Calculated properties

cuprite (Cu$_{2}$O), zinc on the copper site ($\mathrm{Zn_{Cu}}$), charge +1, atom: Cu with 2 O at 1.83 Å, 2.9 Å from the defect
functional: HSE06 ΔSCF on r2SCAN geometries
remark: such values missed their lab check, which had only other elements
change in copper 2p binding energy from its perfect-crystal value: 0.82 eV

vacancy-compensated antipolar Pbca-HfO$_{2}$ (6.25 cation% La, 6.25 cation% Gd, 3.12% of O sites vacant), relaxed lattice parameters and positions (zero stress), one Hf$_{28}$La$_{2}$Gd$_{2}$O$_{62}$ SQS, no configurational averaging
functional: r2SCAN+rVV10
effective coordination number of lanthanum: 6.4
average bond length of La: 2.393 Å
effective coordination number of hafnium: 6.6
average bond length of Hf: 2.129 Å
effective coordination number of gadolinium: 6.6
average bond length of Gd: 2.313 Å

AlN(0001), with NH2 on three in four of the top Al atoms and NH3 on the rest, reaction N-H* + MoO2Cl2 → N-MoO2Cl* + HCl, 1.00 nm² cell, gas at 10 Pa
functional: transition-state theory on ωB97M-V//r2SCAN+rVV10
remark: r2SCAN+rVV10 missed its lab check on sticking probabilities; a higher saddle may lie on the way; a lower path may exist; includes a surface proton's move; other bonds change too; the adsorbed by-product has given its proton to another atom; the polar slab has an unscreened field; the saddle may be that of another motion
common logarithm of the net per-site reaction rate in s⁻¹ at 150 °C, competition from other reactions ignored: -2.4
common logarithm of the net per-site reaction rate in s⁻¹ at 250 °C, competition from other reactions ignored: -2.3
common logarithm of the net per-site reaction rate in s⁻¹ at 350 °C, competition from other reactions ignored: -2.3
common logarithm of the net per-site reaction rate in s⁻¹ at 450 °C, competition from other reactions ignored: -2.2

a-Si$_{3}$N$_{4}$ (4.3 NH$_{2}$/nm², 4.3 NH/nm²) vs. a-SiO$_{2}$ (4.1 OH/nm²), initial uptake of methoxo(methyl)bis(methylcyclopentadienyl)hafnium with no inhibitor, precursor pressure of 10 Pa
functional: transition-state theory on optB88-vdW//r2SCAN+rVV10 (no better than guessing on published processes)
remark: r2SCAN+rVV10 missed its lab check on sticking probabilities; first steps on ideal surfaces, not a film's selectivity; one patch of a glass that a learned potential made; the reference surface relaxed to a lower form; the slab has a lower form; this approach missed its lab check on selectivity
base-10 logarithm of the uptake rate on Si$_{3}$N$_{4}$ normalized to that on SiO$_{2}$ at 150 °C: -6.7
base-10 logarithm of the uptake rate on Si$_{3}$N$_{4}$ normalized to that on SiO$_{2}$ at 250 °C: -7.1
base-10 logarithm of the uptake rate on Si$_{3}$N$_{4}$ normalized to that on SiO$_{2}$ at 350 °C: -7.3

amorphous form of In$_{2}$O$_{3}$, O atom (bonded to 4 In; 2.84 Å from the defect) at an O vacancy holding one H (charge +1; as H on metal; the missing O was bonded to 4 In; nearest metals In at 2.0 Å, In at 2.5 Å, In at 2.6 Å, In at 3.0 Å and In at 3.7 Å)
functional: r2SCAN
remark: such values missed their lab check; a learned potential made the glass
C_Q (e²qQ/h) of ¹⁷O: 2.37 MHz
electric field gradient asymmetry parameter: 0.63

gaseous tetrakis(dimethylamido)tin (Sn(NMe2)4), C atom (bonded to 3 H and N; one of 8 alike), one molecule in free space
functional: r2SCAN+rVV10
min. C-H bond distance: 1.09 Å
longest C-H bond distance: 1.10 Å
interatomic distance between bonded C and N atoms: 1.45 Å

the reaction CHOH* → HCO* + H* on Mo(110)
functional: optB88-vdW//rev-vdW-DF2
remark: the same calculation in rev-vdW-DF2 missed its lab check
E$_{TS}$ − E$_{IS}$, with the adsorbed reactant as initial state: 0.67 eV

amorphous In-Ga-Zn oxide (In:Ga:Zn = 1:1:2), Zn atom (bonded to 4 O; 3.62 Å from the defect) at an O vacancy (charge 0; the missing O was bonded to 2 In and 2 Zn; nearest metals Zn at 1.7 Å, In at 2.0 Å, In at 2.1 Å, Zn at 2.4 Å and In at 3.2 Å)
functional: HSE06 on r2SCAN geometries
remark: such values missed their lab check; a learned potential made the glass; the sign means little, as η is near 1
nuclear quadrupole coupling constant C_Q of ⁶⁷Zn: -17.9 MHz

TiAlN$_{2}$ in I4$_{1}$/amd, $\mathrm{Li_{i}}$ diffusion, chemically ordered alloy
functional: PBEsol on r2SCAN geometries
remark: not checked against measurements
diffusion barrier along [001]: 0.93 eV
migration barrier in all three dimensions: 1.38 eV
solution energy at the highest saddle point, relative to bulk Li: 5.22 eV

Al substituting for Si at the coincidence interface of B20 CoSi(001) with O-terminated α-quartz SiO2(0001), substituting for Si 1.1 Å from the interface plane, one solute atom per 1.54 nm², matched at 8:7 surface cells, rotated by 0°, SiO2 strained by 2.9% and 1.8%
functional: r2SCAN
remark: not checked against measurements; an idealized interface, with no sites tried inside the SiO2; the partner has distorted; the host has moments that may be an artifact; the interface was relaxed in a higher electronic state
E$_{seg}$ relative to a substitutional site in bulk CoSi (negative if bound): -0.54 eV

(110)Si/SiO$_{2}$ structure, Si atom (bonded to 3 O at 1.60 to 1.64 Å and 1 Si at 2.42 Å; 1.2 Å from the defect's centre; 1.8 Å into the amorphous SiO2 from the interface) at an O vacancy (charge 0; 0.6 Å into the amorphous SiO2 from the interface) in a stack
functional: PBEsol ΔSCF on HSE06 geometries
remark: atoms' shifts narrowly missed their lab check; one small model of the interface; the frozen core made Si's shifts 12% too large in test molecules
defect-induced shift in the Si 2p binding energy of the same atom: -0.68 eV
initial-state contribution to the Si 2p core-level shift relative to the same atom without the defect: 0.09 eV
final-state relaxation contribution to the Si 2p BE shift vs. the same atom with no defect: -0.77 eV

[Cu(CH$_{4}$N$_{2}$S)(H$_{2}$O)$_{3}$]⁺(aq), distorted tetrahedral, singlet, ligand bound by 1 S; ligand, in any protonation state: thiourea
functional: ωB97M-V/SMD//B3LYP-D4 with no outer waters
E(HOMO): -8.360 eV
lowest unoccupied MO energy (orbital may be spatially diffuse): 0.435 eV
implicit solvation energy: -300.2 kJ mol⁻¹
μ about the COM: 10.77 D